Within scalar-relativistic ωB97M-V, a two-atom system of uncharged Ru and Tl in free space (spin treatment: unrestricted, state: lowest found) (remark: unlike r2SCAN's) is found to have a net number of unpaired spins (1.8 Å apart) of 1 and a net number of unpaired spins (2 Å apart) of 1.
Within scalar-relativistic CCSD(T), a two-atom system of uncharged Be and Cl in free space (spin treatment: unrestricted, state: lowest found) (remark: unlike r2SCAN's) is found to have a net number of unpaired spins (0.07 Å apart) of 1.
a two-atom system of uncharged P and Cs in free space (spin treatment: unrestricted, state: lowest found) was studied in scalar-relativistic r2SCAN, where its net number of unpaired spins (1.2 Å apart) equals 0.00, its net number of unpaired spins (1.3 Å apart) equals 0.00, its net number of unpaired spins (1.4 Å apart) equals 0.00, its net number of unpaired spins (1.5 Å apart) equals 0.00, its net number of unpaired spins (1.6 Å apart) equals 0.00 and its net number of unpaired spins (1.8 Å apart) equals 0.00.
Within scalar-relativistic MP2, a two-atom system of uncharged C and Cr in free space (spin treatment: unrestricted, state: lowest found) (remark: unlike r2SCAN's) is found to have a net number of unpaired spins (0.5 Å apart) of 0.00, a net number of unpaired spins (0.6 Å apart) of 0.00 and a net number of unpaired spins (1.4 Å apart) of 0.00.
Within scalar-relativistic MP2, an isolated pair of neutral F and Ar atoms (lowest electronic state found, spin-unrestricted) (remark: unlike r2SCAN's) is found to have a net number of unpaired spins (0.1 Å apart) of 3.
an isolated pair of neutral Xe and Cs atoms (lowest electronic state found, spin-unrestricted) was studied in scalar-relativistic r2SCAN (remark: spin-contaminated, so the true ground state's may differ), where its net number of unpaired spins (0.9 Å apart) equals 1.
Within scalar-relativistic r2SCAN, a two-atom system of uncharged Sr and I in free space (spin treatment: unrestricted, state: lowest found) is found to have a net number of unpaired spins (0.35 Å apart) of 3, a net number of unpaired spins (0.4 Å apart) of 1, a net number of unpaired spins (0.45 Å apart) of 1, a net number of unpaired spins (0.5 Å apart) of 5, a net number of unpaired spins (0.6 Å apart) of 1 and a net number of unpaired spins (0.7 Å apart) of 1.
Within scalar-relativistic Hartree-Fock, a two-atom system of uncharged As and Re in free space (spin treatment: unrestricted, state: lowest found) (remark: unlike r2SCAN's) is found to have a net number of unpaired spins (2 Å apart) of 4 and a net number of unpaired spins (2.2 Å apart) of 4.
a two-atom system of uncharged He and Y in free space (spin treatment: unrestricted, state: lowest found) was studied in scalar-relativistic CCSD(T) (remark: unlike r2SCAN's), where its net number of unpaired spins (0.1 Å apart) equals 3, its net number of unpaired spins (0.125 Å apart) equals 3, its net number of unpaired spins (0.2 Å apart) equals 3, its net number of unpaired spins (0.25 Å apart) equals 3, its net number of unpaired spins (0.7 Å apart) equals 1 and its net number of unpaired spins (0.8 Å apart) equals 1.
Within scalar-relativistic r2SCAN, a two-atom system of uncharged Li and Ba in free space (spin treatment: unrestricted, state: lowest found) is found to have a net number of unpaired spins (0.35 Å apart) of 3, a net number of unpaired spins (0.4 Å apart) of 3, a net number of unpaired spins (0.45 Å apart) of 1, a net number of unpaired spins (0.5 Å apart) of 3, a net number of unpaired spins (0.6 Å apart) of 3 and a net number of unpaired spins (0.7 Å apart) of 3.
a two-atom system of uncharged Cl and V in free space (spin treatment: unrestricted, state: lowest found) was studied in scalar-relativistic ωB97M-V (remark: unlike r2SCAN's), where its net number of unpaired spins (1.1 Å apart) equals 4, its net number of unpaired spins (1.2 Å apart) equals 2, its net number of unpaired spins (1.3 Å apart) equals 2, its net number of unpaired spins (1.4 Å apart) equals 2, its net number of unpaired spins (1.5 Å apart) equals 2 and its net number of unpaired spins (1.6 Å apart) equals 2.
a two-atom system of uncharged Ar and Pt in free space (spin treatment: unrestricted, state: lowest found) was studied in scalar-relativistic ωB97M-V (remark: unlike r2SCAN's), where its net number of unpaired spins (2.4 Å apart) equals 0.00 and its net number of unpaired spins (2.6 Å apart) equals 0.00.
a two-atom system of uncharged O and Cs in free space (spin treatment: unrestricted, state: lowest found) was studied in scalar-relativistic r2SCAN, where its net number of unpaired spins (1.8 Å apart) equals 1 and its net number of unpaired spins (2 Å apart) equals 1.
a two-atom system of uncharged Al and Xe in free space (spin treatment: unrestricted, state: lowest found) was studied in scalar-relativistic ωB97M-V (remark: unlike r2SCAN's), where its net number of unpaired spins (0.45 Å apart) equals 3.
Within scalar-relativistic LDA, a two-atom system of uncharged Ti and Ga in free space (spin treatment: unrestricted, state: lowest found) (remark: unlike r2SCAN's) is found to have a net number of unpaired spins (0.25 Å apart) of 1, a net number of unpaired spins (0.3 Å apart) of 1, a net number of unpaired spins (0.35 Å apart) of 1 and a net number of unpaired spins (1.8 Å apart) of 1.
a two-atom system of uncharged Y and W in free space (spin treatment: unrestricted, state: lowest found) was studied in scalar-relativistic PBE0 (remark: unlike r2SCAN's), where its net number of unpaired spins (1.8 Å apart) equals 3.
a two-atom system of uncharged Ne and Te in free space (spin treatment: unrestricted, state: lowest found) was studied in scalar-relativistic PBE0 (remark: unlike r2SCAN's), where its net number of unpaired spins (0.3 Å apart) equals 0.00.
a two-atom system of uncharged Os and Pt in free space (spin treatment: unrestricted, state: lowest found) was studied in scalar-relativistic LDA (remark: unlike r2SCAN's), where its net number of unpaired spins (1 Å apart) equals 2, its net number of unpaired spins (1.2 Å apart) equals 0.00 and its net number of unpaired spins (1.8 Å apart) equals 2.
a two-atom system of uncharged Br and Rb in free space (spin treatment: unrestricted, state: lowest found) was studied in scalar-relativistic r2SCAN (remark: spin-contaminated, so the true ground state's may differ), where its net number of unpaired spins (0.4 Å apart) equals 0.00.
Within scalar-relativistic ωB97M-V, a two-atom system of uncharged Cu and Br in free space (spin treatment: unrestricted, state: lowest found) (remark: unlike r2SCAN's) is found to have a net number of unpaired spins (0.5 Å apart) of 0.00.
Within scalar-relativistic r2SCAN, a two-atom system of uncharged Ca and Sc in free space (spin treatment: unrestricted, state: lowest found) (remark: spin-contaminated, so the true ground state's may differ) is found to have a net number of unpaired spins (2.6 Å apart) of 1 and a net number of unpaired spins (2.8 Å apart) of 1.
a two-atom system of uncharged Mo and Ru in free space (spin treatment: unrestricted, state: lowest found) was studied in scalar-relativistic LDA (remark: unlike r2SCAN's), where its net number of unpaired spins (0.4 Å apart) equals 0.00, its net number of unpaired spins (0.45 Å apart) equals 2, its net number of unpaired spins (0.6 Å apart) equals 2, its net number of unpaired spins (0.7 Å apart) equals 2 and its net number of unpaired spins (1.1 Å apart) equals 2.
Within scalar-relativistic r2SCAN, a two-atom system of uncharged F and Re in free space (spin treatment: unrestricted, state: lowest found) is found to have a net number of unpaired spins (1.1 Å apart) of 0.00, a net number of unpaired spins (1.2 Å apart) of 0.00, a net number of unpaired spins (1.3 Å apart) of 0.00, a net number of unpaired spins (1.4 Å apart) of 2, a net number of unpaired spins (1.5 Å apart) of 4 and a net number of unpaired spins (1.6 Å apart) of 4.
Within scalar-relativistic r2SCAN, the Al–Al pair (neutral atoms, isolated) (spin treatment: unrestricted, state: lowest found) is found to have a net number of unpaired spins (0.1 Å apart) of 2, a net number of unpaired spins (0.125 Å apart) of 2, a net number of unpaired spins (0.15 Å apart) of 2, a net number of unpaired spins (0.2 Å apart) of 0.00, a net number of unpaired spins (0.25 Å apart) of 0.00 and a net number of unpaired spins (0.3 Å apart) of 0.00.
Within scalar-relativistic r2SCAN, the Pt–Pt pair (neutral atoms, isolated) (spin treatment: unrestricted, state: lowest found) is found to have a net number of unpaired spins (0.45 Å apart) of 2, a net number of unpaired spins (0.5 Å apart) of 0.00, a net number of unpaired spins (0.8 Å apart) of 2, a net number of unpaired spins (0.9 Å apart) of 2, a net number of unpaired spins (1 Å apart) of 2 and a net number of unpaired spins (1.1 Å apart) of 2.
a two-atom system of uncharged Ga and Mo in free space (spin treatment: unrestricted, state: lowest found) was studied in scalar-relativistic r2SCAN (remark: spin-contaminated, so the true ground state's may differ), where its net number of unpaired spins (2.2 Å apart) equals 5 and its net number of unpaired spins (2.4 Å apart) equals 5.
a two-atom system of uncharged P and V in free space (spin treatment: unrestricted, state: lowest found) was studied in scalar-relativistic CCSD(T) (remark: less sure, as one determinant describes the pair poorly; unlike r2SCAN's), where its net number of unpaired spins (1.1 Å apart) equals 2.
a two-atom system of uncharged Zr and Pt in free space (spin treatment: unrestricted, state: lowest found) was studied in scalar-relativistic r2SCAN, where its net number of unpaired spins (1 Å apart) equals 2, its net number of unpaired spins (1.1 Å apart) equals 2, its net number of unpaired spins (1.2 Å apart) equals 2, its net number of unpaired spins (1.3 Å apart) equals 2, its net number of unpaired spins (1.4 Å apart) equals 2 and its net number of unpaired spins (1.5 Å apart) equals 2.
a two-atom system of uncharged He and Tc in free space (spin treatment: unrestricted, state: lowest found) was studied in scalar-relativistic r2SCAN, where its net number of unpaired spins (0.07 Å apart) equals 1, its net number of unpaired spins (0.1 Å apart) equals 3, its net number of unpaired spins (0.125 Å apart) equals 3, its net number of unpaired spins (0.15 Å apart) equals 3, its net number of unpaired spins (0.2 Å apart) equals 3 and its net number of unpaired spins (0.25 Å apart) equals 3.
the Pd–Pd pair (neutral atoms, isolated) (spin treatment: unrestricted, state: lowest found) was studied in scalar-relativistic r2SCAN, where its net number of unpaired spins (1.6 Å apart) equals 0.00, its net number of unpaired spins (1.8 Å apart) equals 2, its net number of unpaired spins (2 Å apart) equals 2, its net number of unpaired spins (2.2 Å apart) equals 2 and its net number of unpaired spins (2.4 Å apart) equals 2.
Within scalar-relativistic Hartree-Fock, a two-atom system of uncharged Mg and Ga in free space (spin treatment: unrestricted, state: lowest found) (remark: unlike r2SCAN's) is found to have a net number of unpaired spins (0.25 Å apart) of 3, a net number of unpaired spins (0.7 Å apart) of 3 and a net number of unpaired spins (2 Å apart) of 3.
Within scalar-relativistic MP2, a two-atom system of uncharged K and La in free space (spin treatment: unrestricted, state: lowest found) (remark: unlike r2SCAN's) is found to have a net number of unpaired spins (1.4 Å apart) of 2 and a net number of unpaired spins (1.5 Å apart) of 2.